DFT results

amorphous gallium zinc oxide with an atomic Ga:Zn ratio of 1:5, Zn atom (bonded to 4 O; 2.45 Å from the defect) at interstitial H (charge -1; as a hydroxyl; nearest metals Zn at 2.3 Å, Zn at 2.3 Å, Zn at 2.4 Å, Zn at 2.4 Å and Zn at 2.5 Å) by DFT-r2SCAN (remark: not checked against measurements; a learned potential made the glass; it may ionize in a larger cell; metals trap two of the electrons, and in HSE06 such forms are almost never as stable as charge +1; includes a lasting rearrangement of the glass; without the cell's charged background, about 0.2 eV higher per unit of positive charge; with the core hole its sign may differ) -> initial-state Zn 1s binding-energy shift (relative to its element's mean in the defect-free film) 0.05 eV, initial-state Zn 1s binding-energy shift (relative to the same atom without the defect) 0.14 eV
amorphous indium zinc oxide with an atomic In:Zn ratio of 1:5, Zn atom (bonded to 4 O; 3.64 Å from the defect) at an O vacancy (charge 0; the missing O was bonded to 4 Zn; nearest metals Zn at 1.6 Å, Zn at 1.7 Å, Zn at 1.8 Å, Zn at 2.5 Å and In at 3.0 Å) by DFT-r2SCAN (remark: not checked against measurements; a learned potential made the glass; it may ionize in a larger cell; with the core hole its sign may differ) -> initial-state Zn 1s binding-energy shift (relative to its element's mean in the defect-free film) 0.20 eV, initial-state Zn 1s binding-energy shift (relative to the same atom without the defect) -0.01 eV
amorphous gallium zinc oxide with an atomic Ga:Zn ratio of 1:2, Zn atom (bonded to 4 O; 3.89 Å from the defect) at an O vacancy holding one H (charge +1; as H on metal; the missing O was bonded to 1 Ga and 3 Zn; nearest metals Ga at 1.7 Å, Zn at 2.2 Å, Zn at 2.3 Å, Zn at 2.6 Å and Zn at 3.4 Å) by DFT-r2SCAN (remark: not checked against measurements; a learned potential made the glass; without the cell's charged background, about 0.2 eV higher per unit of positive charge; with the core hole its sign may differ) -> initial-state Zn 1s binding-energy shift (relative to its element's mean in the defect-free film) 0.18 eV, initial-state Zn 1s binding-energy shift (relative to the same atom without the defect) 0.08 eV
a-InGaZnO (In:Ga:Zn = 1:1:2), Zn atom (bonded to 4 O and 1 H; to 5 O without the defect; 1.77 Å from the defect) at interstitial H (charge -1; as H on metal; nearest metals Zn at 1.8 Å, Zn at 1.8 Å, Zn at 2.5 Å, Zn at 2.7 Å and In at 3.0 Å) by DFT-r2SCAN (remark: not checked against measurements; a learned potential made the glass; usually not the lowest form at this charge; without the cell's charged background, about 0.2 eV higher per unit of positive charge; with the core hole its sign may differ) -> initial-state Zn 1s binding-energy shift (relative to its element's mean in the defect-free film) 0.18 eV, initial-state Zn 1s binding-energy shift (relative to the same atom without the defect) -0.22 eV
amorphous In-Zn oxide (In:Zn = 1:2), Zn atom (bonded to 4 O; 2.73 Å from the defect) at an O vacancy (charge 0; the missing O was bonded to 1 In and 3 Zn; nearest metals Zn at 1.7 Å, Zn at 1.8 Å, In at 2.2 Å, Zn at 2.7 Å and In at 3.0 Å) by DFT-r2SCAN (remark: not checked against measurements; a learned potential made the glass; it may ionize in a larger cell; includes a lasting rearrangement of the glass; with the core hole its sign may differ) -> initial-state Zn 1s binding-energy shift (relative to its element's mean in the defect-free film) -0.06 eV, initial-state Zn 1s binding-energy shift (relative to the same atom without the defect) 0.04 eV
amorphous indium zinc oxide with an atomic In:Zn ratio of 1:3, Zn atom (bonded to 4 O; 2.93 Å from the defect) at an O vacancy holding one H (charge -1; as H on metal; the missing O was bonded to 1 In and 3 Zn; nearest metals Zn at 1.9 Å, Zn at 2.1 Å, Zn at 2.1 Å, In at 2.2 Å and Zn at 3.1 Å) by DFT-r2SCAN (remark: not checked against measurements; a learned potential made the glass; it may ionize in a larger cell; metals trap two of the electrons, and in HSE06 such forms are almost never as stable as charge +1; without the cell's charged background, about 0.2 eV higher per unit of positive charge; with the core hole its sign may differ) -> initial-state Zn 1s binding-energy shift (relative to its element's mean in the defect-free film) -0.33 eV, initial-state Zn 1s binding-energy shift (relative to the same atom without the defect) -0.16 eV
amorphous In-Zn oxide (In:Zn = 1:1), Zn atom (bonded to 4 O; 2.40 Å from the defect) at interstitial H (charge +1; as a hydroxyl; nearest metals In at 2.4 Å, Zn at 2.4 Å, In at 2.7 Å, Zn at 2.7 Å and In at 2.7 Å) by DFT-r2SCAN (remark: not checked against measurements; a learned potential made the glass; without the cell's charged background, about 0.2 eV higher per unit of positive charge; with the core hole its sign may differ) -> initial-state Zn 1s binding-energy shift (relative to its element's mean in the defect-free film) 0.29 eV, initial-state Zn 1s binding-energy shift (relative to the same atom without the defect) 0.27 eV
amorphous gallium zinc oxide with an atomic Ga:Zn ratio of 1:1, Zn atom (bonded to 5 O; 3.73 Å from the defect) at an O vacancy holding two H (charge 0; as two H on metals; the missing O was bonded to 2 Ga and 1 Zn; nearest metals Ga at 1.8 Å, Zn at 2.0 Å, Zn at 3.0 Å, Zn at 3.1 Å and Ga at 3.2 Å) by DFT-r2SCAN (remark: not checked against measurements; a learned potential made the glass; includes a lasting rearrangement of the glass; with the core hole its sign may differ) -> initial-state Zn 1s binding-energy shift (relative to its element's mean in the defect-free film) -0.22 eV, initial-state Zn 1s binding-energy shift (relative to the same atom without the defect) 0.01 eV
a-InGaZnO (In:Ga:Zn = 1:4:1), Zn atom (bonded to 4 O; 3.70 Å from the defect) at an O vacancy holding two H (charge 0; as two H on metals; the missing O was bonded to 1 In, 1 Ga and 1 Zn; nearest metals Zn at 2.1 Å, Ga at 2.2 Å, In at 2.6 Å, Ga at 2.8 Å and Zn at 3.1 Å) by DFT-r2SCAN (remark: not checked against measurements; a learned potential made the glass; with the core hole its sign may differ) -> initial-state Zn 1s binding-energy shift (relative to its element's mean in the defect-free film) -0.05 eV, initial-state Zn 1s binding-energy shift (relative to the same atom without the defect) 0.01 eV